[r2SCAN+rVV10] NaPdH4 in Cmmm: energy of formation = -0.07 eV per atom
[r2SCAN+rVV10] NaCaTaSeS3 in Pnma: energy of formation = -1.50 eV per atom
[r2SCAN+rVV10] Hf2GaSb3 (hafnium gallium antimonide) in P-4m2, #115: energy of formation = -0.54 eV per atom
[r2SCAN+U] BeNiF6 in R-3: energy of formation = -2.14 eV per atom
[r2SCAN] YNiC (yttrium nickel carbide) in I41md, #109: energy of formation = -0.22 eV per atom
[r2SCAN] Ba5Zn44P10 in Cmmm: energy of formation = -0.31 eV per atom
[r2SCAN] Ba3LuSb2O9 in Immm: energy of formation = -2.70 eV per atom
[r2SCAN+rVV10] Rb4K6Tl5Cl15 (rubidium potassium thallium chloride) in P4/mmm, #123: energy of formation = -1.91 eV per atom
[HSE06] MgZnSi (magnesium zinc silicide) in F-43m, #216: energy of formation = 0.05 eV per atom
[r2SCAN] intermetallic TbHgPb in Cmmm, #65: energy of formation = -0.54 eV per atom
[r2SCAN] intermetallic LiSn2 in P4/mmm, #123: energy of formation = -0.19 eV per atom
[r2SCAN] Zr2SbN in P63/mmc, #194: energy of formation = -1.25 eV per atom
[r2SCAN] RbTaWN4 in Pc: energy of formation = -0.84 eV per atom
[r2SCAN] Tl2PdS2 (thallium palladium sulfide) in Pbam, #55: energy of formation = -0.44 eV per atom
[HSE06] GaSiP in P21: energy of formation = -0.20 eV per atom
[r2SCAN] intermetallic LiLa2Ru in Fm-3m, #225: energy of formation = -0.11 eV per atom
[r2SCAN] Rh3InN (rhodium indium nitride) in Pm-3m, #221: energy of formation = -0.10 eV per atom
[r2SCAN] Mo3B4 (molybdenum boride) in Immm, #71: energy of formation = -0.43 eV per atom
[r2SCAN+rVV10] SeSBr2 in Cc, #9: energy of formation = -0.06 eV per atom
[r2SCAN] RbCuH2 (rubidium copper hydride) in C2/c, #15: energy of formation = -0.20 eV per atom
[r2SCAN] intermetallic ThMn3Al2 in Cmmm, #65: energy of formation = -0.29 eV per atom
[PBE] intermetallic Li3Ir in Fm-3m, #225: energy of formation = 0.05 eV per atom
[r2SCAN] Mg4Pt3Sb4 in I-42m: energy of formation = -0.67 eV per atom
[r2SCAN+rVV10] CaInN (calcium indium nitride) in P63mc, #186: energy of formation = -0.66 eV per atom
[PBEsol] intermetallic Pa7Fe in Cmcm, #63: energy of formation = -0.07 eV per atom
[PBE] intermetallic LaYbIn4 in P-6m2, #187: energy of formation = -0.47 eV per atom
[rev-vdW-DF2] PbGe2Br3Cl3 in P3, #143: energy of formation = -0.87 eV per atom
[r2SCAN] Sb2(AsO4)(PO4) in Pm, #6: energy of formation = -1.69 eV per atom
[r2SCAN+rVV10] NaB2N2 in Pmc21, #26: energy of formation = -1.04 eV per atom
[r2SCAN] BaAu2TiS4 (barium gold titanium sulfide) in I222, #23: energy of formation = -1.21 eV per atom
[r2SCAN+rVV10] Li3Cu4Se4 (lithium copper selenide) in C2/m, #12: energy of formation = -0.66 eV per atom
[r2SCAN+rVV10] NiAs-type TiTe in P63/mmc: energy of formation = -0.71 eV per atom